DFT results

a mean-field microkinetic model on r2SCAN+rVV10//rev-vdW-DF2 (worse than guessing on published processes) predicts that thermally activated ALD of molybdenum on Mo(321) with [MoH2(η5-C5H5)2] in the first half-cycle and O3 in the second (doses: 10 Pa for 2 s then 100 Pa for 10 s, with 5 s purges) (remark: this model missed its lab check; every site acts as a step edge in the model; the precursor already loosens a ligand as it lands; the model has no sink for the precursor's carbon, so any that stays limits growth; saturation is unsure, as dense layers rebuild the surface) has an ALD window start temperature (temperature scan 50 to 400 °C) of 350 °C.
a mean-field microkinetic model on optB88-vdW//rev-vdW-DF2 (worse than guessing on published processes) predicts that thermal ALD of Ru on Ru(0001) from RuCl4, then B2H6 (doses: 10 Pa for 2 s then 100 Pa for 10 s, with 5 s purges) (remark: this model missed its lab check; the window has gaps) has an ALD window start temperature (temperature scan 50 to 400 °C) of 75 °C and an ALD window upper limit (scan range 50–400 °C) of 350 °C.
a mean-field microkinetic model on rev-vdW-DF2 (worse than guessing on published processes) gives thermal ALD of Ir on Ir(111) from IrF6, then B2H6 (doses: 10 Pa for 2 s then 100 Pa for 10 s, with 5 s purges) (remark: this model missed its lab check; saturation is unsure, as dense layers rebuild the surface; the precursor may go on decomposing, so the real window may end far lower; the film may be impure) an ALD window start temperature (temperature scan 50 to 400 °C) of 300 °C and an ALD window upper limit (scan range 50–400 °C) of 400 °C.
a mean-field microkinetic model on rev-vdW-DF2 (worse than guessing on published processes) gives thermal ALD of Rh on Rh(211) from [RhCl(CO)2]2, then H2O (doses: 10 Pa for 2 s then 100 Pa for 10 s, with 5 s purges) (remark: this model missed its lab check; every site acts as a step edge in the model; the model has no sink for the precursor's carbon, so any that stays limits growth; rests on which adsorbates are assumed to crowd each other; near this end, growth may be false, as it's under a layer whose volatility is assumed) an ALD window start temperature (temperature scan 50 to 400 °C) of 150 °C.
a mean-field microkinetic model on rev-vdW-DF2 (worse than guessing on published processes) gives thermal ALD of MoSi2 on Si-terminated tetragonal MoSi2(112) from MoI4, then SiH2I2 (doses: 10 Pa for 2 s then 100 Pa for 10 s, with 5 s purges) (remark: this model missed its lab check; growth from the precursor alone may be false; some by-products' volatility is assumed; saturation is unsure, as dense layers rebuild the surface; rests on which adsorbates are assumed to crowd each other; the precursor may go on decomposing, so the real window may end far lower; the film may be impure; a dose's limit may be the assumed depth at some temperatures) an ALD window start temperature (temperature scan 50 to 400 °C) of 200 °C and an ALD window upper limit (scan range 50–400 °C) of 375 °C.